Calculated properties

Compound; Symmetry; Method; Result
Rb3Pb2I2Br5; #139; r2SCAN+rVV10; calculated spin-orbit-corrected direct band-gap energy 1.29 eV
Ba(BF4)(PF6); #189; r2SCAN; energy offset between the first and second valence bands 0.00 eV